Calculated properties

La2Pt4Sc3 [P21/c] by r2SCAN → formation enthalpy -1.22 eV atom⁻¹
AgPtZn2 [P4/mmm] by r2SCAN → formation enthalpy -0.33 eV atom⁻¹
Br2ClCsSr [P4/mmm] by r2SCAN+rVV10 → formation enthalpy -2.40 eV atom⁻¹
AcBrCN2 [P21/m] by r2SCAN → formation enthalpy -1.37 eV atom⁻¹
AgF3Ni [Pnma] by r2SCAN+U → formation enthalpy -1.87 eV atom⁻¹
AgHfPdZn [F-43m] by r2SCAN → formation enthalpy -0.33 eV atom⁻¹
Rb2Ac2HfSe6 [C2/m] by r2SCAN+rVV10 → formation enthalpy -1.89 eV atom⁻¹
GaMn2Ti [P4/mmm] by r2SCAN → formation enthalpy -0.28 eV atom⁻¹
PdCuAs6 [C2/m] by r2SCAN → formation enthalpy -0.09 eV atom⁻¹
CaCs2O6Te2 [R-3m] by r2SCAN → formation enthalpy -1.84 eV atom⁻¹
LiO2Pu [P21/c] by r2SCAN+U → formation enthalpy -2.92 eV atom⁻¹
C2Cs2EuO6 [R-3m] by r2SCAN → formation enthalpy -2.10 eV atom⁻¹
LiTl2AgTe4 [I-4] by r2SCAN+rVV10 → formation enthalpy -0.31 eV atom⁻¹
Al7Mo2Zn2 [C2/m] by r2SCAN → formation enthalpy -0.19 eV atom⁻¹
BiCl3KNO3 [P21/c] by r2SCAN → formation enthalpy -1.13 eV atom⁻¹
C28H30N4O14S2 [P-1] by r2SCAN+rVV10 → formation enthalpy -0.42 eV atom⁻¹
InMg7Sn2 [I4/mmm] by r2SCAN → formation enthalpy -0.15 eV atom⁻¹
Au7Bi2Ga2Mg [C2/m] by r2SCAN → formation enthalpy -0.14 eV atom⁻¹
Mn2Pt9Ti [P4/mmm] by r2SCAN → formation enthalpy -0.66 eV atom⁻¹
CTi2 [Pnma] by r2SCAN → formation enthalpy -0.73 eV atom⁻¹
NiPtY6 [Pmc21] by r2SCAN → formation enthalpy -0.48 eV atom⁻¹
K2Cd3Cl8 [C2/m] by r2SCAN+rVV10 → formation enthalpy -1.70 eV atom⁻¹
CrF6Sr [R-3] by r2SCAN+U → formation enthalpy -3.28 eV atom⁻¹
CuZn5 [P-62m] by r2SCAN → formation enthalpy -0.06 eV atom⁻¹